Simulation summary

According to GGA-PBEsol, GeSi2C2Sn (space group I-4m2) has a formation energy of 0.4 eV/atom.